Simulation summary

Formula	Symmetry	Case	Method	Remark	Result
intermediate in the gas-phase exchange of ligands between AlF3 and TiCl4 to give AlClF2 and TiCl3F	-	singlet, with both the old and the new bonds	ωB97M-V//ωB97X-D3(BJ)	not checked against measurements	298 K enthalpy referenced to the isolated reactants -91.5 kJ/mol
rutile polymorph of TiO2	-	(101) film strained 25% of the way to the lattice of RhO2, space group P21/c	r2SCAN+rVV10	not checked against measurements	oxygen character of the valence-band-edge states 0.97; proportion of the conduction band edge derived from titanium states 0.96
gaseous PbS2	-	name: lead disulfide	ωB97X-D3(BJ)	-	distance between the central Pb atom and a coordinating S atom 2.223 Å; ∠S–Pb–S 180 °
Ru(0001) fully covered with fcc-site H	-	C atom (in C7H20NSi, which has no bond to the surface; bonded to 3 H and Si; C-Si 1.85 Å; one of 2 alike) of reacted SiMe3(NEt2) (turned into C7H20NSi (with H from the slab, with no bond to the surface)), coverage 0.99 per nm²	RPBE ΔSCF on r2SCAN+rVV10 geometries	not checked against measurements; other products may be lower; the hole is probably overscreened in this small cell; a charge-transfer final state, so the main line may lie higher	core-level C 1s binding-energy shift (relative to C bonded to 3 H and Si in gaseous SiMe3(NEt2), after adding the adsorbate-free surface's work function) 0.78 eV
zirconium nitride (ZrN)	#225	Li replacing Zr	DFT (r2SCAN)	-	Li Bader charge 0.90 e; μ(Li) 0.0 μB; relaxation volume -3.4 Å³; minimum Li-N distance 2.31 Å
gas-phase dissociative ionization e⁻ + Rh(iPr-amd)(CO) → Rh(CO) + iPr-amd⁺ (rearranged) + 2 e⁻	-	iPr-amd: N,N'-diisopropylacetamidinato	PBE0-D3(BJ)//ωB97X-D3(BJ)	not checked against measurements	0 K thermochemical threshold energy 8.80 eV
amorphous SiO2 with a surface OH concentration of 4.1 × 10¹⁴ cm⁻²	-	etch step (*O)SiF3 + PF3(g) → *OPF2 + SiF4(g) (PF3 breaking the last Si-O back bond; once the site has reacted with 2 HF), at the Si that starts bonded to F at 1.56, F at 1.57, F at 1.57 and O at 1.60 Å, whose 1.60 Å bond breaks, 1.45 nm² cell	transition-state theory on rev-vdW-DF2//r2SCAN+rVV10	r2SCAN+rVV10 missed its lab check on barriers; a higher saddle may lie on the way; one patch of a glass that a learned potential made; one site of one small amorphous model; the surface is metastable, as it has a lower form	log10(r/s⁻¹) for barrier crossing per vacant site from the gas at 1 Torr and 25 °C -21.8; log10(r/s⁻¹) for barrier crossing per vacant site from the gas at 1 Torr and 250 °C -12.2; log10(r/s⁻¹) for barrier crossing per vacant site from the gas at 1 Torr and 600 °C -6.9; log base 10 of the per-second reaction rate constant of the adsorbed species at 25 °C -14.7; log base 10 of the per-second reaction rate constant of the adsorbed species at 250 °C -3.5; log base 10 of the per-second reaction rate constant of the adsorbed species at 600 °C 2.5
single O vacancy in the near-interface region of an amorphous SiO2/(-201)-oriented β-Ga2O3 structure	-	1.4 Å into the amorphous SiO2 from interface 1, at a site bonded to 2 Si	TASK	one site in one model; shallow levels aren't counted	stable charge with the Fermi level at the VBM of β-Ga2O3 2 e; stable charge with the Fermi level at the CBM of β-Ga2O3 0.00 e